- RuMg<sub>2</sub>LiH<sub>7</sub> (space group P6<sub>3</sub>/mmc, No. 194), holes in the valence band: HSE06 with spin–orbit coupling (remark: The holes are so heavy that they may hop rather than move in bands, which the calculation assumes) Seebeck coefficient at 600 K and a carrier concentration of 1e+18 cm⁻³ 852 μV/K, Seebeck coefficient at 600 K and a carrier concentration of 1e+19 cm⁻³ 654 μV/K, Seebeck coefficient at 600 K and a carrier concentration of 1e+20 cm⁻³ 455 μV/K, Seebeck coefficient at 600 K and a carrier concentration of 1e+21 cm⁻³ 258 μV/K
- Cu<sub>2</sub>YLaO<sub>4</sub> (space group P-3m1, No. 164), holes in the valence band: HSE06 with spin–orbit coupling Seebeck coefficient at 600 K and a carrier concentration of 1e+18 cm⁻³ 824 μV/K, Seebeck coefficient at 600 K and a carrier concentration of 1e+19 cm⁻³ 626 μV/K, Seebeck coefficient at 600 K and a carrier concentration of 1e+20 cm⁻³ 428 μV/K, Seebeck coefficient at 600 K and a carrier concentration of 1e+21 cm⁻³ 229 μV/K
- GaCoFeTi (space group F-43m, No. 216), holes in the valence band: HSE06 with spin–orbit coupling Seebeck coefficient at 600 K and a carrier concentration of 1e+18 cm⁻³ 586 μV/K, Seebeck coefficient at 600 K and a carrier concentration of 1e+19 cm⁻³ 390 μV/K, Seebeck coefficient at 600 K and a carrier concentration of 1e+20 cm⁻³ 204 μV/K, Seebeck coefficient at 600 K and a carrier concentration of 1e+21 cm⁻³ 68 μV/K
- As<sub>2</sub>SeS<sub>2</sub> (space group P2<sub>1</sub>/c, No. 14), electrons in the conduction band: r2SCAN with spin–orbit coupling Seebeck coefficient at 600 K and a carrier concentration of 1e+21 cm⁻³ -39 μV/K
- CuSmO<sub>2</sub> (space group R-3m, No. 166), holes in the valence band: HSE06 hybrid DFT Seebeck coefficient at 600 K and a carrier concentration of 1e+18 cm⁻³ 825 μV/K, Seebeck coefficient at 600 K and a carrier concentration of 1e+19 cm⁻³ 626 μV/K, Seebeck coefficient at 600 K and a carrier concentration of 1e+20 cm⁻³ 428 μV/K, Seebeck coefficient at 600 K and a carrier concentration of 1e+21 cm⁻³ 230 μV/K
- C3H3KO3 (space group P21/c), holes: r2SCAN with spin–orbit coupling (remark: The holes are so heavy that they may hop rather than move in bands, which the calculation assumes) Seebeck coefficient at 600 K and a carrier concentration of 1e+18 cm⁻³ 807 μV/K, Seebeck coefficient at 600 K and a carrier concentration of 1e+19 cm⁻³ 608 μV/K, Seebeck coefficient at 600 K and a carrier concentration of 1e+20 cm⁻³ 409 μV/K, Seebeck coefficient at 600 K and a carrier concentration of 1e+21 cm⁻³ 208 μV/K
- Sc<sub>2</sub>Pd<sub>2</sub>O<sub>7</sub> (space group Fd-3m, No. 227), holes in the valence band: HSE06 with spin–orbit coupling (remark: The holes are so heavy that they may hop rather than move in bands, which the calculation assumes) Seebeck coefficient at 600 K and a carrier concentration of 1e+18 cm⁻³ 912 μV/K, Seebeck coefficient at 600 K and a carrier concentration of 1e+19 cm⁻³ 714 μV/K, Seebeck coefficient at 600 K and a carrier concentration of 1e+20 cm⁻³ 516 μV/K, Seebeck coefficient at 600 K and a carrier concentration of 1e+21 cm⁻³ 318 μV/K
- 14H-SiC, electrons in the conduction band: r2SCAN with spin–orbit coupling Seebeck coefficient at 600 K and a carrier concentration of 1e+18 cm⁻³ -569 μV/K, Seebeck coefficient at 600 K and a carrier concentration of 1e+19 cm⁻³ -372 μV/K, Seebeck coefficient at 600 K and a carrier concentration of 1e+20 cm⁻³ -186 μV/K, Seebeck coefficient at 600 K and a carrier concentration of 1e+21 cm⁻³ -63 μV/K
- Ni<sub>3</sub>Ca<sub>2</sub>O<sub>8</sub> (space group C2/m, No. 12), holes in the valence band: HSE06 with spin–orbit coupling Seebeck coefficient at 600 K and a carrier concentration of 1e+18 cm⁻³ 759 μV/K, Seebeck coefficient at 600 K and a carrier concentration of 1e+19 cm⁻³ 561 μV/K, Seebeck coefficient at 600 K and a carrier concentration of 1e+20 cm⁻³ 363 μV/K, Seebeck coefficient at 600 K and a carrier concentration of 1e+21 cm⁻³ 173 μV/K
- Bi<sub>2</sub>Pb<sub>2</sub>Se<sub>5</sub> (space group P-3m1, No. 164), holes in the valence band: r2SCAN with spin–orbit coupling (remark: The undoped crystal's own electrons and holes change the coefficient by 10 μV/K or more up to 10¹⁸ per cm³ at 300 K, up to 10¹⁹ at 600 K and up to 10²⁰ at 900 K, and the second set's often at heavier doping and lower temperature too. Those values hang on the gap, and on giving electrons and holes the same relaxation time. r2SCAN usually makes a gap too narrow. HSE06 gives these bands a gap of 0.30 eV) Seebeck coefficient at 600 K and a carrier concentration of 1e+18 cm⁻³ 86 μV/K
- La<sub>2</sub>SiO<sub>7</sub>C (space group P-1, No. 2), electrons in the conduction band: HSE06 with spin–orbit coupling Seebeck coefficient at 600 K and a carrier concentration of 1e+18 cm⁻³ -720 μV/K, Seebeck coefficient at 600 K and a carrier concentration of 1e+19 cm⁻³ -522 μV/K, Seebeck coefficient at 600 K and a carrier concentration of 1e+20 cm⁻³ -324 μV/K, Seebeck coefficient at 600 K and a carrier concentration of 1e+21 cm⁻³ -123 μV/K
- CuLa<sub>4</sub>LiO<sub>8</sub> (space group Cmmm, No. 65), holes in the valence band: HSE06 with spin–orbit coupling Seebeck coefficient at 600 K and a carrier concentration of 1e+18 cm⁻³ 747 μV/K, Seebeck coefficient at 600 K and a carrier concentration of 1e+19 cm⁻³ 549 μV/K, Seebeck coefficient at 600 K and a carrier concentration of 1e+20 cm⁻³ 351 μV/K, Seebeck coefficient at 600 K and a carrier concentration of 1e+21 cm⁻³ 161 μV/K
- cubic TiS<sub>2</sub> (space group Fd-3m, No. 227), electrons in the conduction band: HSE06 with spin–orbit coupling Seebeck coefficient at 600 K and a carrier concentration of 1e+18 cm⁻³ -88 μV/K
- Al<sub>2</sub>Ca<sub>3</sub>Ge<sub>2</sub> (space group Immm, No. 71), electrons in the conduction band: r2SCAN with spin–orbit coupling (remark: The undoped crystal's own electrons and holes change the coefficient by 10 μV/K or more up to 10²¹ per cm³ at 300 K, up to 10²¹ at 600 K and up to 10²¹ at 900 K, and the second set's often at heavier doping and lower temperature too. Those values, of which some even have their sign reversed, hang on the overlap, and on giving electrons and holes the same relaxation time. r2SCAN can close a real gap. HSE06 gives these bands no gap) Seebeck coefficient at 600 K and a carrier concentration of 1e+21 cm⁻³ 1 μV/K
- ZnS (space group P6<sub>3</sub>mc, No. 186), holes in the valence band: HSE06 with spin–orbit coupling Seebeck coefficient at 600 K and a carrier concentration of 1e+18 cm⁻³ 665 μV/K, Seebeck coefficient at 600 K and a carrier concentration of 1e+19 cm⁻³ 467 μV/K, Seebeck coefficient at 600 K and a carrier concentration of 1e+20 cm⁻³ 277 μV/K
- Ta<sub>3</sub>Bi<sub>7</sub>O<sub>18</sub> (space group C2/m, No. 12), electrons in the conduction band: HSE06 hybrid DFT Seebeck coefficient at 600 K and a carrier concentration of 1e+18 cm⁻³ -626 μV/K, Seebeck coefficient at 600 K and a carrier concentration of 1e+19 cm⁻³ -429 μV/K, Seebeck coefficient at 600 K and a carrier concentration of 1e+20 cm⁻³ -240 μV/K, Seebeck coefficient at 600 K and a carrier concentration of 1e+21 cm⁻³ -87 μV/K
- Al<sub>2</sub>AuAgO<sub>4</sub> (space group P-6m2, No. 187), electrons in the conduction band: r2SCAN with spin–orbit coupling (remark: The undoped crystal's own electrons and holes change the coefficient by 10 μV/K or more up to 10¹⁸ per cm³ at 600 K and up to 10¹⁹ at 900 K, and the second set's often at heavier doping and lower temperature too. Those values hang on the gap, and on giving electrons and holes the same relaxation time. r2SCAN usually makes a gap too narrow. HSE06 gives these bands a gap of 1.36 eV) Seebeck coefficient at 600 K and a carrier concentration of 1e+21 cm⁻³ -46 μV/K
- SnSrP (space group P4/nmm, No. 129), holes in the valence band: HSE06 with spin–orbit coupling Seebeck coefficient at 600 K and a carrier concentration of 1e+18 cm⁻³ -4 μV/K, Seebeck coefficient at 600 K and a carrier concentration of 1e+19 cm⁻³ -4 μV/K
- 3R-Ta<sub>2</sub>CS<sub>2</sub>, holes in the valence band: r2SCAN with spin–orbit coupling (remark: The undoped crystal's own electrons and holes change the coefficient by 10 μV/K or more up to 10²¹ per cm³ at 300 K, up to 10²¹ at 600 K and up to 10²¹ at 900 K, and the second set's often at heavier doping and lower temperature too. Those values, of which some even have their sign reversed, hang on the overlap, and on giving electrons and holes the same relaxation time. r2SCAN can close a real gap) Seebeck coefficient at 600 K and a carrier concentration of 1e+19 cm⁻³ -17 μV/K
- Bi<sub>2</sub>MgCaBa (space group Cmc2<sub>1</sub>, No. 36), holes in the valence band: r2SCAN with spin–orbit coupling (remark: The undoped crystal's own electrons and holes change the coefficient by 10 μV/K or more up to 10¹⁸ per cm³ at 300 K, up to 10¹⁹ at 600 K and up to 10²⁰ at 900 K, and the second set's often at heavier doping and lower temperature too. Those values, of which some even have their sign reversed, hang on the gap, and on giving electrons and holes the same relaxation time. r2SCAN usually makes a gap too narrow. HSE06 gives these bands a gap of 0.11 eV) Seebeck coefficient at 600 K and a carrier concentration of 1e+18 cm⁻³ 16 μV/K
- antiperovskite TlSm<sub>3</sub>C, electrons in the conduction band: HSE06 hybrid DFT Seebeck coefficient at 600 K and a carrier concentration of 1e+18 cm⁻³ 16 μV/K, Seebeck coefficient at 600 K and a carrier concentration of 1e+19 cm⁻³ 12 μV/K, Seebeck coefficient at 600 K and a carrier concentration of 1e+20 cm⁻³ -30 μV/K, Seebeck coefficient at 600 K and a carrier concentration of 1e+21 cm⁻³ -77 μV/K
- CdC<sub>2</sub>H<sub>3</sub>PO<sub>3</sub>·H<sub>2</sub>O (space group Pmn2<sub>1</sub>, No. 31), holes in the valence band: HSE06 with spin–orbit coupling Seebeck coefficient at 600 K and a carrier concentration of 1e+18 cm⁻³ 699 μV/K, Seebeck coefficient at 600 K and a carrier concentration of 1e+19 cm⁻³ 500 μV/K, Seebeck coefficient at 600 K and a carrier concentration of 1e+20 cm⁻³ 303 μV/K, Seebeck coefficient at 600 K and a carrier concentration of 1e+21 cm⁻³ 113 μV/K
- CdK<sub>4</sub>Br<sub>6</sub> (space group R-3c, No. 167), electrons in the conduction band: r2SCAN with spin–orbit coupling Seebeck coefficient at 600 K and a carrier concentration of 1e+21 cm⁻³ -12 μV/K
- BaBF<sub>10</sub>P (space group P-62m, No. 189), electrons in the conduction band: r2SCAN with spin–orbit coupling Seebeck coefficient at 600 K and a carrier concentration of 1e+21 cm⁻³ -21 μV/K